Simulation summary

1. AgGaSe$_{2}$ [R-3m, #166], on the lattice of AgInSe2: HSE06 hybrid DFT lowest zone-centre optic mode frequency (negative when imaginary) -39.75 1/cm
2. ZnN$_{6}$ [P2$_{1}$/c, #14], -0.75% uniaxial strain along [010]: rVV10 average volume per atom 13.8 Å³/atom
3. TiNiCuAl [F-43m, #216], at 8 GPa: PBEsol+DMFT largest long-lived d-shell local moment in the paramagnetic state 0.111 μ_B, largest instantaneous d-electron local moment 1.631 μ_B, quasiparticle mass enhancement 1.179
4. Ti$_{2}$Pd$_{2}$GeSi [R3m, #160], +2.4% biaxial strain in the (0001) plane, other dimensions held: r2SCAN meta-GGA (remark: without LO-TO splitting) ω$_{max}$(Γ) 304 1/cm
5. Be$_{2}$Ge$_{2}$P$_{3}$Sb [C2, #5], on the lattice of Be2Ge2P3As: DD-r2SCANH calculated minimum direct band gap 1.322 eV
6. beta-InSe [P6$_{3}$/mmc, #194], -0.5% uniaxial strain along [11-20]: r2SCAN+D3(BJ) lowest zone-centre optic mode frequency (negative when imaginary) 16.63 1/cm
7. Sc2MoAl5 [I4mm]: AM05 D(E) averaged from about 0.2 eV below to about 0.2 eV above E$_{F}$ 0.480 states/eV per atom
8. MgZr3N [Pmmm], -2.4% biaxial strain in the (100) plane: PET-OMAD-S (machine-learned potential) strain energy 13.94 meV per atom, mean biaxial stress (tension positive) -5.245 GPa
9. Cd$_{7}$Se$_{6}$Te [R3m, #160]: DFT (PBEsol) incompressibility 50 GPa
10. CsZnScF$_{6}$ [P312, #149]: DFT (PBEsol) isotropic shear modulus μ (Hill approximation) 12.20 GPa, VRH-averaged elastic modulus E 32.48 GPa, elastic stiffness constant C$_{11}$ 65.00 GPa, elastic stiffness constant C$_{12}$ 36.19 GPa, elastic stiffness constant C$_{13}$ 18.82 GPa
11. CsK$_{2}$YNb$_{2}$O$_{8}$ [P-3m1, #164]: DFT-LDA (remark: doubtful) hole effective mass (harmonic mean over directions) 3.742 m_e
12. Cu6In2N [Fm-3m]: r2SCAN meta-GGA (remark: doubtful: two programs disagree under PBEsol; without LO-TO splitting) ω$_{max}$(Γ) 378 1/cm
13. KCdBiCl$_{6}$ [P312, #149]: EV93 conduction-band effective mass 1.35 m_e
14. GePb2Si2C4Sn [P1]: DFT (PBEsol) formation enthalpy 0.69 eV atom⁻¹
15. Cd$_{2}$SnGeAs$_{4}$ [I-4, #82]: DFT-LDA average volume per atom 25.9 Å³/atom
16. Ba2AuIn3 [Cm]: PET-OMat-S (machine-learned potential) lowest zone-centre optic mode frequency (negative when imaginary) 46.00 1/cm
17. GePtO$_{4}$ [I4$_{1}$md, #109]: r2SCAN-L conduction-band effective mass 0.46 m_e
18. HfSn$_{2}$GeO$_{8}$ [Cmmm, #65]: DFT (PBEsol) static dielectric constant κ 17.3
19. MgZn$_{2}$CdS$_{2}$Se$_{2}$ [Pm, #6]: r2SCAN meta-GGA conduction-band effective mass 0.17 m_e
20. Cu2SiSeTe2 [Cmc21]: PET-OMat-S (machine-learned potential) average volume per atom 24.7 Å³/atom
21. Ti6Al3C2N [Cm], -1.2% biaxial strain in the (010) plane: DFT (PBEsol) average volume per atom 13.1 Å³/atom
22. Sr$_{2}$Cu [Fm-3m, #225]: DFT (PBEsol) Fermi velocity averaged over the Fermi surface 3.588 10⁵ m/s, isotropic shear modulus μ (Hill approximation) 4.84 GPa, VRH-averaged elastic modulus E 13.43 GPa, elastic stiffness constant C$_{11}$ 48.13 GPa, elastic stiffness constant C$_{12}$ 5.88 GPa, elastic stiffness constant C$_{44}$ 0.55 GPa
23. ScAu$_{4}$In [Cmmm, #65], on the lattice of YAu4In: HSE03 calculated band-gap energy 0.00 eV
24. Sc4MoWN8 [F222]: MS-B86bl average volume per atom 13.2 Å³/atom